{"formula": "bixbyite In2O3", "sg": "Ia-3", "case": "Ca on In's site, on the In site with 6 O neighbours at a mean 2.18 Å, net spin 1 μB at charge 0 and 0 μB at charge -1", "xc": "DD-r2SCAN", "remark": "the same atoms are lower as another defect; the host also self-traps holes; such values missed their lab check", "vertical optical ionization energy, hole to the valence band, initial charge state 0 [eV]": 2.52}